Computed values

AgCrTeO6 (Cc) by DFT (r2SCAN) → per-atom electron population of the occupied Te(5p) states 1.2, DOS-weighted average of E − E$_{VBM}$ over occupied Te 5p states -6.14 eV, per-atom electron population of the occupied O(2p) states 4.9, DOS-weighted average of E − E$_{VBM}$ over occupied O 2p states -3.42 eV